Tl2Pd5Se6 (space group P-3m1, #164)
functional: GGA-PBEsol
volume per atom: 20.5 Å^3/atom

BaAcTl2 (space group Amm2, #38), no spin
functional: r²SCAN
volume per atom: 38.9 Å^3/atom

Tl2WO3(TeO3) (space group R3m, #160)
functional: r2SCAN+rVV10
volume per atom: 15.7 Å^3/atom

TlZnCrO4(OH) (space group Pnma)
functional: r2SCAN+rVV10
volume per atom: 12.4 Å^3/atom

MgGa2Te2 (space group R-3m, #166)
functional: rev-vdW-DF2
volume per atom: 28.8 Å^3/atom

InSCl (space group Pmmn, #59)
functional: r²SCAN
volume per atom: 25.1 Å^3/atom

MoRu (space group P4/mmm, #123)
functional: r²SCAN
volume per atom: 14.6 Å^3/atom

TlAu(SO4)2 (space group C2/m)
functional: r2SCAN+rVV10
volume per atom: 13.8 Å^3/atom

MoTcZn (space group I4mm, #107)
functional: r²SCAN
volume per atom: 14.6 Å^3/atom

LaV2B6 (space group Immm, #71)
functional: GGA-PBE
volume per atom: 10.1 Å^3/atom

CaLa5In2 (space group I4/mmm)
functional: GGA-PBEsol
volume per atom: 30.8 Å^3/atom

BaCaTi2O6 (space group Amm2, #38), no spin
functional: r2SCAN+rVV10
volume per atom: 12.4 Å^3/atom